Calculated properties

| Formula | Symmetry | System | Functional | Result |
|---|---|---|---|---|
| FeNi3S4 | I-42m | - | TM | density of states within about 0.2 eV of the Fermi level 0.904 states/eV per atom |
| AuRbCs4O2S | P4/mmm | - | TASK | electron effective mass 1.02 m_e |
| AlRhIrMg | F-43m | +3% biaxial strain in the (001) plane, other dimensions held | WC | density of states within about 0.2 eV of the Fermi level 0.290 states/eV per atom; mean Fermi velocity 8.685 10⁵ m/s |
| SrSbAsO6 | P312 | +3% shear strain between [1-100] and [0001] | DFT (r2SCAN) | onset of strong absorption (10 per μm) 4.904 eV; reflectance at 589 nm 9.092 %; refractive index at 589 nm 1.863; extinction coefficient at 589 nm 0.000; refractive index at 193 nm 1.861; extinction coefficient at 193 nm 0.539 |
| MnFe3Pd3Ni | Pmm2 | +1.6% biaxial strain in the (001) plane | DFT (PBEsol) | spin polarisation near the Fermi level -54.59 %; largest spin moment on one atom 3.451 μB; energy relative to the unstrained cell 7.481 meV/atom; mean in-plane stress, positive in tension 5.677 GPa |
| MnZr2Mg2 | I4/mmm | - | mBEEF | density of states within about 0.2 eV of the Fermi level 0.705 states/eV per atom |
| MnWSe4 | P2/c | - | DFT (PBEsol) | volume 18.4 Å³/atom |
| Ni3PdCo | Imm2 | -1.2% uniaxial strain along [001] | EAM (force field) | volume 11.8 Å³/atom |